- SrMgO2 (No. 152): DFT (r2SCAN) net magnetic moment μ 0.00 μ_B/atom
- Sr7CrZr8(BO3)16 (P-1): r2SCAN0 calculated electronic band gap 5.26 eV